Simulation summary

BiS2 (C2/m), -0.8% uniaxial strain along [100] by DFT (PBEsol) => V/N 23.1 Å^3/atom
NaBaZrBiO6 (P4/nmm), -0.5% [110] uniaxial strain by DFT (PBE) => V/N 14.8 Å^3/atom